First-principles data

| formula | symmetry | theory | colour parameter L* | a* coordinate in CIELAB color space | CIELAB b* | C* (CIELAB color) |
|---|---|---|---|---|---|---|
| ScNi₇ | Fm3̄m, no. 225 | r²SCAN | 82 | 2 | 12 | 12 |